[DFT-PBEsol] monoclinic SrPtIn2 in P2_1/m: near-Fermi-level density of states (DOS, window half-width ≈ 0.4 eV) = 0.425 states/eV per atom
[DFT-PBEsol] cubic TiNi4Au in F-43m, neutral Ti monovacancy, 24 atoms per supercell: near-Fermi-level density of states (DOS, window half-width ≈ 0.4 eV) = 1.096 states/eV per atom
[DFT (r2SCAN)] trigonal AgCuAl2 in P3m1, Ga at the Al position (next to 3 Ag and 9 Al), substituted fraction x = 1/18: near-Fermi-level density of states (DOS, window half-width ≈ 0.4 eV) = 0.275 states/eV per atom
[mBEEF] IrCo4Al5 in Cmmm, neutral Co-on-Al antisite (next to 6 Al, 6 Co and 2 Ir), 40-atom cell (remark: doubtful): near-Fermi-level density of states (DOS, window half-width ≈ 0.4 eV) = 0.318 states/eV per atom, spin polarisation near the Fermi level = 19.07 %, cell spin magnetic moment = 5.722 μB, maximum atom-resolved spin moment = 2.107 μB
[AM05] hexagonal WN in P6_3mc: near-Fermi-level density of states (DOS, window half-width ≈ 0.4 eV) = 0.384 states/eV per atom
[AM05] tetragonal LaCr2Si2C in P4/mmm: near-Fermi-level density of states (DOS, window half-width ≈ 0.4 eV) = 0.765 states/eV per atom
[HISS] monoclinic Hf3Zr3CN3 in Cm, neutral Zr on the Hf site (next to 3 C and 3 N), 30 atoms per supercell: near-Fermi-level density of states (DOS, window half-width ≈ 0.4 eV) = 0.330 states/eV per atom
[r²SCAN+SOC] SrLaIr2Ga2 in P-3m1, Cu substituting for Ir, 1 in 8: near-Fermi-level density of states (DOS, window half-width ≈ 0.4 eV) = 0.564 states/eV per atom
[HISS] Nb6WCN6 in Cm, O substituting for N (site 3 of 6), 1 in 12: near-Fermi-level density of states (DOS, window half-width ≈ 0.4 eV) = 0.068 states/eV per atom
[HISS] cubic Ti5Rh3 in Im-3m: near-Fermi-level density of states (DOS, window half-width ≈ 0.4 eV) = 0.805 states/eV per atom
[AM05] trigonal Ru5Ni3 in P3m1: near-Fermi-level density of states (DOS, window half-width ≈ 0.4 eV) = 1.220 states/eV per atom
[TASK] rhombohedral BaSi2 in R-3m, Ge at the Si position (site 2 of 2), substituted fraction x = 1/16: near-Fermi-level density of states (DOS, window half-width ≈ 0.4 eV) = 0.201 states/eV per atom
[hybrid DFT (HSE06)] rhombohedral Ca2Mg3Zn in R-3m, neutral O interstitial, 24 atoms per supercell: near-Fermi-level density of states (DOS, window half-width ≈ 0.4 eV) = 0.469 states/eV per atom
[optB86b-vdW] Pd3Ga in P63/mmc: near-Fermi-level density of states (DOS, window half-width ≈ 0.4 eV) = 0.805 states/eV per atom
[hybrid DFT (HSE06)] Ge7SiC4 in P3m1: near-Fermi-level density of states (DOS, window half-width ≈ 0.4 eV) = 0.133 states/eV per atom
[r²SCAN+rVV10] tetragonal Cu5Al4 in I4/mmm, Ni at the Cu position (next to 4 Al and 8 Cu), substituted fraction x = 1/15: near-Fermi-level density of states (DOS, window half-width ≈ 0.4 eV) = 0.248 states/eV per atom